isolated Nb adatom at the B-type step (triangular microfacet) on Cu(111) | transition-state theory on PBEsol with r²SCAN+rVV10's prefactor (remark: the same calculation in r2SCAN+rVV10 missed its lab check on barriers; the adatom is metastable, as it's lower once it enters or rearranges the surface; functionals disagree on its spin) | step-edge diffusion hop rate per path along the lower side of the step at 25 °C: 6.1e+07 s⁻¹ | step-edge diffusion hop rate per path along the lower side of the step at 100 °C: 4.9e+08 s⁻¹ | step-edge diffusion hop rate per path along the lower side of the step at 250 °C: 5.3e+09 s⁻¹ | step-edge diffusion hop rate per path along the lower side of the step at 400 °C: 2e+10 s⁻¹
zincblende aluminium phosphide, Pd in an interstitial position | DD-RSH-CAM (remark: a lower state may be missing; a further charge may be stable; a charge may not be stable; this method missed its lab check) | most positive stable charge state: 2 e
O interstitial (O_i) near the interface, o-Hf0.5Zr0.5O2(100) on a-SiO2, 3.0 Å into the orthorhombic Hf0.5Zr0.5O2 from interface 2, bonded to 1 Hf + 2 Zr at charge +1, bonded to 1 Hf + 2 Zr at charge -2 | r2SCAN meta-GGA (remark: one site in one model; includes a wider rearrangement of the stack; the defect moves or rebonds away from this site; its depth differs with its charge; the same calculation in HSE06 missed its lab check) | effective U for charge state 0: 1.32 eV
Sb2 supported on 4H-SiC(0001) with one H bonded to every surface Si atom, lowest total energy among the structures sampled, no cluster-surface reaction | rev-vdW-DF2 (remark: the same calculation in r2SCAN+rVV10 missed its lab check) | binding energy per atom relative to free atoms (positive = bound): 1.78 eV
H interstitial near the interface between HfO2/SiO2 and Si0.75Ge0.25(001) strained to Si, 0.3 Å into the amorphous SiO2 from interface 4, the lower (001) face of Si0.75Ge0.25 against SiO2, bonded to 1 O at charge +1, bonded to 1 Si at charge -1, Fermi level at the VBM of Si0.75Ge0.25, against H2 molecules | r2SCAN meta-GGA (remark: one site in one model; its rebonding leaves an atom further out short of a bond; not checked against measurements) | E^f (q = 0): 1.09 eV
atomic Cl adsorbed on Si-terminated tetragonal MoSi2(112) precovered with 3.6 (Cp) per nm², surface cell area 1.65 nm² | RPBE//rev-vdW-DF2 (remark: the same calculation in rev-vdW-DF2 missed its lab check on clean surfaces; the search may have missed a lower arrangement of the layer; the clean surface's cell may differ in width) | adsorption energy relative to that on the clean surface (positive = destabilized): 0.68 eV
near-interface O vacancy in Al2O3/In0.5Ga0.5As(110), 2.3 Å into the amorphous Al2O3 from interface 1, the upper (110) face of In0.5Ga0.5As against Al2O3, total charge +1, reaction: H in the O vacancy → the vacancy + H on a nearby anion | HISS + transition-state theory with a kT/h prefactor (remark: one path at one site in one model; not checked against measurements) | base-10 logarithm of the zero-point-corrected forward rate in s⁻¹ at 125 °C: -15.7 | base-10 logarithm of the zero-point-corrected forward rate in s⁻¹ at 400 °C: -3.8 | common logarithm of the zero-point-corrected back-reaction rate in s⁻¹ at 125 °C: -0.2 | common logarithm of the zero-point-corrected back-reaction rate in s⁻¹ at 400 °C: 5.4
perovskite-phase SrZrO3 with 1 magnesium and 2 niobium co-substituted for zirconium in every 8 formula units, lowest-energy ordering found, zero-stress cell, space group P-1, pseudocubic lattice parameters a ≤ b ≤ c, single domain at 0 K under fixed strain | DFT (PBEsol) (remark: the same calculation in r2SCAN+rVV10 missed its lab check) | mean static dielectric constant ε0: 47.1 | static εr (E ∥ a): 49.3 | b-axis static k value: 48.8 | static permittivity εc: 43.1